crystal	symmetry	case	theory	remark	theoretical VBM–CBM gap [eV]	measured
ordered LaZn0.5Cd0.5	Pmm2	-	BLYP	-	0.00	-
Sb2Se2Te	R3m	-0.5% strain applied along the [0001] axis	HSE06+D3(BJ)	-	0.42	-
GaAlS2Se	Cm	-	rSCAN	-	2.38	-
VMnGa	I4mm	+1.5% strain applied along the [001] axis	hybrid DFT (HSE06)	-	0.00	-
ordered In0.5Al0.5Sb	P3m1	-1.5% isotropic strain within the (0001) plane	r²SCAN0	-	1.98	-
barium orthosilicate	Fddd	-	hybrid DFT (HSE06)	-	5.60	-
ordered In0.4Al0.6P0.6As0.4	R3m	-	rev-vdW-DF2	-	0.92	-
cadmium selenide	P4_2/mnm	-	r²SCAN+D3(BJ)-ATM+SOC	-	1.10	CdSe (hexagonal, point group 6mm): band gap = 1.67 eV (single crystal, 298 K, direct)
GaAl2BAs4	P3m1	-	HISS+SOC	-	0.97	-
Sc3Al2N5	R-3m	+3% biaxial strain in the (0001) plane	SCAN0	-	2.56	-
ordered TiS0.5Se0.5Te	Pm	cell parameters taken from Hf2SSeTe2	HSE06+D3(BJ)	doubtful: the gap is so narrow that the bands may be crossed or inverted	0.14	-
indium niobate	Pnc2	-	DD-RSH-CAM	-	6.03	-
MgCuZn2	I-4m2	-	WC	-	0.00	-
K3Ta2BiO9	P-3m1	-	evGW0@PBEsol	-	3.31	-
Mg6ZnCd3	Cm	-	HSEsol	-	0.00	-
Rb2AuCl	P4/mmm	-	HSE12s	-	1.62	-